Calculated properties

| formula | space group | system | functional | result |
|---|---|---|---|---|
| wurtz-stannite SnCdCu2S4 | - | fluorine replacing sulfur, Wyckoff position 2a (0, 0.32, 0.9) | r2SCAN with HSE06 band edges | unpaired electrons (charge +1) 0.00; unpaired electrons (charge 0) 1; unpaired electrons (charge -1) 0.00 |
| cubic silver niobium sulfide (Ag3NbS4) | P-43m, No. 215 | native silver interstitial | r2SCAN+rVV10 with HSE06 band edges | unpaired electrons (charge +1) 0.00; unpaired electrons (charge 0) 1 |